DFT results

| compound | space group | method | magnetic moment [μB per atom] |
|---|---|---|---|
| monoclinic C₇H₆MnN₄O₂ | P2₁/c, No. 14 | r2SCAN+rVV10 | 0.00 |
| triclinic BF₆InV | P1, No. 1 | r2SCAN+U+rVV10 | 0.33 |
| monoclinic Cu₂Hf₄In₅ | P2/m, No. 10 | DFT (r2SCAN) | 0.07 |
| rhombohedral CeCr₄S₈ | R3̄m, No. 166 | DFT (r2SCAN) | 0.46 |